Calculated properties

crystal & symmetry & case & functional & calculated band gap [eV] \\
\hline
SrCaPtAl & No. 160 & (11-20) surface plane, 12.9 Å thick film & r2SCAN+SOC & 0.00 \\
La$_3$ScZn$_4$ & No. 123 & - & HSE & 0.00 \\
La$_3$AlGa$_4$SnO$_{14}$ & No. 143 & - & GW (G0W0@r2SCAN) & 5.69 \\
MgNb2S4 & Pnnm & (100) surface, 5.7 Å film & HISS & 0.80 \\